Calculated properties

According to r2SCAN+U, manganese(III) hydrogen pyrophosphate(100) surface (P21/c) (terminated by Mn over a half-occupied layer of O, a half-occupied layer of O and PO) has an outer atoms move out from slab middle (Mn) of -1.05 Å.
According to r2SCAN, ScTa4C5(10-11) surface (R-3m) (terminated by C over Ta, C, Sc and Ta and, on the other side, terminated by C over Ta, C, C, Ta and Ta) has a mean surface energy of 3.38 J/m² and a mean tensile surface stress averaged over directions of 0.5 N/m.
According to r2SCAN+rVV10 with HSE06 band edges, a Te_As center in Ge2SiAs3 (C2/m) (site 4i at 0.34 0 0.95) (remark: further charges may be stable) has a transition level above valence band (+1/-1) of 1.06 eV and a transition level below conduction band (+1/-1) of 0.04 eV.
According to r2SCAN with HSE06 band edges, In on Sn's site in Ca2Sn (Pnma) has a unpaired electrons (charge 0) of 1 and a unpaired electrons (charge -1) of 0.00.
According to r2SCAN, Ge3Se2S(131) surface (C2/m) (terminated by Ge3Se2S over Ge3Se2S) has an outer atoms move out from slab middle (Se) of -0.13 Å and an outer atoms move out from slab middle (S) of -0.24 Å.
According to r2SCAN, the (10-11) surface of Rh3Se8 (R-3) (ending in 2 Se over 2 Rh and, on the other side, ending in 2 Se over Rh) has a mean surface energy of 0.69 J/m² and a mean tensile surface stress averaged over directions of 1.2 N/m.
At the r2SCAN+rVV10 with HSE06 band edges level, a K_Na center in KNaTe (Pnma) (in the growth that favours it most) shows a formation energy with Fermi level at valence band top (charge +1) of 0.08 eV and a formation energy with Fermi level at valence band top (charge 0) of 0.23 eV.
According to r2SCAN, the (11-20) surface of TlMnAs3S6 (P31c) (ending in S over As, S, S (out of AsS), As and TlMnS and, on the other side, ending in S over As (out of AsS) and S) has a mean surface energy of 0.14 J/m², a filled surface states above valence top of 0.44 eV and a mean tensile surface stress averaged over directions of 0.1 N/m.